r2SCAN + Landauer transport gives H at the (112̄2)[11̄00] symmetric tilt grain boundary in hcp Ru (at interstitial sites, 4.23 atoms nm⁻² of solute) (remark: this method missed its lab check on pure metals' clean boundaries; may not be converged) a specific resistance added to the clean boundary's of 0.005 fΩ m², a specific resistance of 0.397 fΩ m², a mean electron reflection probability of 40.0 % and a Landauer conductance per area of 1.008 ×10¹⁵ S/m².

GGA-PBEsol gives the band of the twist of SiH2 bonded to two Si (mixed with the rock of SiH3 bonded to Si; one mode per cell) at the reacting site before the step Si2H5* → SiH* + SiH4(g) (at two bonded surface atoms (Si-Si2H5 and Si-H)) on otherwise hydrogen-terminated Si(110) surface (cell area 1.3 nm²) a harmonic wavenumber of 643 cm-1.

r2SCAN ΔSCF on r2SCAN+rVV10 geometries predicts that a surface Ti atom (bonded to 5 N, and to O of the adsorbate; 0.1 Å below the adsorbate-free surface's top heavy atom) beside intact adsorbed SiMe3(OMe) on clean (100) surface of TiN (coverage 0.86 × 10¹⁴ cm⁻²) (remark: its lab check passed, but had no case like this; its calibration, in a metal, may not carry over) has a core-level Ti 2p3/2 binding energy (from the Fermi level, calibrated to one measured line) of 454.91 eV.

HSE06 on r2SCAN+rVV10 geometries predicts that a 4-layer stack of H-MoTe2 in AbA CaC AcA CbC stacking (sites lettered from the bottom, anions in capitals) (remark: not checked against measurements) has a mean electrostatic potential at layer 2's atoms minus layer 1's (from the bottom) of 58.3 mV, a mean electrostatic potential at layer 3's atoms minus layer 2's (from the bottom) of 0.0 mV and a mean electrostatic potential at layer 4's atoms minus layer 3's (from the bottom) of -58.3 mV.

r²SCAN predicts that an O atom (bonded to 4 In; 3.51 Å from the defect) at interstitial H (charge -1; as a hydroxyl; nearest metals Ga at 2.4 Å, In at 2.4 Å, In at 2.7 Å, Ga at 2.9 Å and In at 2.9 Å) in amorphous In-Ga-Zn oxide (In:Ga:Zn = 5:1:3) (remark: not checked against measurements; a learned potential made the glass; the structure isn't a minimum in HSE06; metals trap two of the electrons, and in HSE06 such forms are almost never as stable as charge +1; includes a lasting rearrangement of the glass; without the cell's charged background, about 0.2 eV higher per unit of positive charge; with the core hole its sign may differ) has an initial-state O 1s binding-energy shift (relative to its element's mean in the defect-free film) of -0.16 eV and an initial-state O 1s binding-energy shift (relative to the same atom without the defect) of 0.14 eV.

LAK on r2SCAN geometries gives an In atom (neighbours O at 2.01, 2.03, 2.12 and 2.12 Å; nearest metal In at 3.02 Å; 2.21 Å from the defect) at an O vacancy (charge +1; the missing O was bonded to 2 In and 1 Ga; nearest metals In at 2.1 Å, In at 2.2 Å, Ga at 3.0 Å, In at 3.2 Å and Ga at 3.5 Å) in a-InGaZnO₄ (remark: not checked against measurements; a learned potential made the glass; it may ionize in a larger cell; the isotropic part lacks core polarization; this form is never the stable one in HSE06) an isotropic ¹¹⁵In hyperfine coupling of 381 MHz, a principal ¹¹⁵In hyperfine value (smallest in size) of 360 MHz, a principal ¹¹⁵In hyperfine value (middle in size) of 363 MHz and a principal ¹¹⁵In hyperfine value (largest in size) of 422 MHz.

r2SCAN+rVV10 on rescaled rev-vdW-DF2 geometries gives Cl in place of one N atom 4.8 Å below the N-terminated ε-TaN(10-11) surface (remark: the same calculation in rev-vdW-DF2 missed its lab check on pure metals) a substitution energy (Cl taken from gaseous HCl minus ½ H2, N returned to gaseous NH3 minus 3/2 H2) of 5.89 eV.

a mean-field microkinetic model on r2SCAN+rVV10//rev-vdW-DF2 (worse than guessing on published processes) gives thermal ALD of CoSi2 on Si-terminated CoSi2(111) from Co(acac)2, then Si2Cl6, then H2 (doses: 10 Pa for 2 s then 100 Pa for 10 s then 100 Pa for 10 s, with 5 s purges, acac: acetylacetonate) (remark: this model missed its lab check; growth from the precursor alone may be false; the model has no sink for the precursor's carbon, so any that stays limits growth; the precursor may be bound too weakly, as this method favours another spin; saturation is unsure, as dense layers rebuild the surface; self-limited growth, off the film's composition, with solid SiO2 favoured; not yet steady) a net Co growth per cycle (300 °C) of 0.24 atoms/nm² and a net Si growth per cycle (300 °C) of 0.12 atoms/nm².

HSE06-D3(BJ)//r2SCAN+rVV10 gives the reaction Al* + 3 F* + 3 CH3OH(g) → Al vacancy + Al(OCH3)3(g) + 3 HF(g) at a top Al atom (originally bonded to 3 O and 3 F) on (0001) surface of fluorinated α-Al₂O₃, 15.3 F atoms/nm² (1.37 nm² surface cell) (remark: r2SCAN+rVV10 missed its lab check on which materials etch) an overall reaction energy per atom removed of 6.07 eV.

RPBE//rev-vdW-DF2 predicts that PH_ads → H_ads + P_ads on RhAl(110), Al/Rh-terminated (remark: not checked against measurements) has a reaction energy (each species adsorbed separately) of -0.12 eV.

LAK on r2SCAN geometries gives an In atom (neighbours O at 2.04, 2.07, 2.09 and 2.10 Å; nearest metal Ga at 3.17 Å; 2.56 Å from the defect) at an O vacancy (charge +1; the missing O was bonded to 3 In and 1 Ga; nearest metals In at 1.9 Å, In at 2.1 Å, Ga at 2.4 Å, In at 2.6 Å and In at 3.8 Å) in a-InGaO (In:Ga = 1:1) (remark: a learned potential made the glass; this form is never the stable one in HSE06) a net s spin on the atom (in its PAW sphere) of 0.002 electrons, a net p spin on the atom (in its PAW sphere) of 0.001 electrons and a net d spin on the atom (in its PAW sphere) of 0.003 electrons.

DFT-LDA predicts that rutile-type TiO₂ with 1 Hf substituted for Ti per 8 formula units (film orientation: (110), biaxial strain: -2%, space group: C2/m, axes: ideal rutile cell with a ≤ b) (remark: not checked against measurements; for one orientation of the dopants) has a lattice constant a of 4.564 Å, a lattice constant b of 4.564 Å, a lattice constant c of 2.896 Å, a volume per formula unit of 30.15 Å³ and a largest deviation of a cell angle from 90° of 1.3 degrees.

HSE predicts that P42/nmc-phase HfO₂ whose cation sites are 9.38% Sr and whose O sites are 4.69% vacant, the vacancies compensating the dopant (cell and ions relaxed to zero stress, single Hf₂₉Sr₃O₆₁ SQS cell) (remark: not checked against measurements; the tetragonal cell is distorted, and is tetragonal only on average) has a calculated band gap (counting any defect levels) of 5.84 eV.

dielectric-dependent range-separated hybrid r2SCAN predicts that a pair of adjacent S vacancies in the same plane of a freestanding puckered SnS monolayer (remark: the same atoms are lower as another defect; an unsure charge correction; such values missed their lab check) has a transition level above valence band (+2/0) of 1.25 eV, a transition level below conduction band (+2/0) of 1.83 eV and a transition level relative to the vacuum level (+2/0) of -4.42 eV.

ωB97M-V without VV10//ωB97X-D3(BJ) predicts that gaseous MoCl3(OiPr) (name: trichloro(isopropoxo)molybdenum) (remark: not checked against measurements) has a mean static electronic polarizability of 19.1 Å³.

transition-state theory on optB88-vdW//r2SCAN+rVV10 gives the reaction [C4H12NSi]* + Ru(tmm)(CO)3 → [C4H12NSi]Ru(tmm)(CO)2* + CO (Ru(tmm)(CO)3 = tricarbonyl(trimethylenemethane)ruthenium) at a full inhibitor layer of bis(dimethylamino)dimethylsilane (bound by SiMe2(NMe2)2 + H* → SiC4H12N* + C2H7N; 2.0 per nm²), less one molecule per cell, on amorphous TiO₂ surface bearing 4.1 OH groups per nm² (1.46 nm² surface unit cell, gas-phase pressure of 10 Pa) (remark: not checked against measurements; an unconfirmed saddle; one patch of a glass that a learned potential made; with estimated vibrations) a log10 of the rate constant of the reaction from the adsorbed state in s⁻¹ (250 °C) of -7.8.

ωB97M-V//ωB97X-D3(BJ) gives the gas-phase dissociation MoO(Me-amd)2⁺ → Mo(Me-amd)2⁺ + O (Me-amd: N,N'-dimethylacetamidinato) (remark: not checked against measurements) a dissociation energy at 0 K of 6.64 eV.

optB88-vdW//rev-vdW-DF2 gives SiI₂N(CH₃)₂ on Si-terminated hexagonal MoSi₂(101̄1) (remark: the same calculation in rev-vdW-DF2 missed its lab check) a formation energy (against CH4(g), NH3(g), SiH4(g), HI(g) and H2(g)) of -1.62 eV.

r2SCAN+rVV10//rev-vdW-DF2 predicts that CH₃NCH₂* → CH₂NCH₂* + H* on Ir(111) (remark: the same calculation in rev-vdW-DF2 missed its lab check) has an activation barrier from the adsorbed reactant of 0.88 eV and an energy of the transition state relative to the gas-phase reactant of -1.39 eV.

rev-vdW-DF2 predicts that WAl12 (Im-3) has a harmonic enthalpy of formation at 298 K of -0.084 eV/atom.

r2SCAN+rVV10 gives perovskite BaZrO₃ with 6 Ba replaced by Ca in a supercell of 8 formula units (one quasi-random atomic arrangement, vanishing stress tensor, symmetry P42mc, pseudo-cubic axes a, b, c from shortest to longest) (remark: not checked against measurements; the perovskite cell's tilts and polarity may come from its cation order; the cell is polar, so this may be a frozen ferroelectric's response; includes local shifts around the defects) an ionic polarization from formal charges of 15.8 μC/cm².

PBE0-D3(BJ)//ωB97X-D3(BJ) predicts that the reaction ZrF₄(C₂H₄)(g) + e⁻ → ZrF₃(C₂H₄)⁺(g) + F(g) + 2e⁻ (remark: not checked against measurements) has a thermochemical threshold energy at 0 K of 12.93 eV.

harmonic transition-state theory on optB88-vdW//rev-vdW-DF2 gives the reaction SiClN(CH3)2* → N(CH3)2* + SiCl* on Si-terminated MnP-type RhSi(011) (axes b < a < c) (remark: the same calculation in rev-vdW-DF2 missed its lab check on barriers) a log10 of the forward rate constant in s⁻¹ (200 °C) of 7.4, a log10 of the forward rate constant in s⁻¹ (300 °C) of 8.5 and a log10 of the forward rate constant in s⁻¹ (400 °C) of 9.3.

DFT-LDA predicts that yttrium-doped HfO₂ in the polar Pca2_1 phase, Y on 6.25% of cation sites with compensating V_O on 1.56% of O sites (stress-free, one Hf₃₀Y₂O₆₃ SQS, monodomain, 1 = long axis, 3 = polarization direction with fluorite as the nonpolar reference) (remark: not checked against measurements) has an elastic constant C11 of 407 GPa, an elastic constant C22 of 400 GPa, an elastic constant C33 of 391 GPa, an elastic constant C23 of 137 GPa, an elastic constant C13 of 134 GPa and an elastic constant C12 of 167 GPa.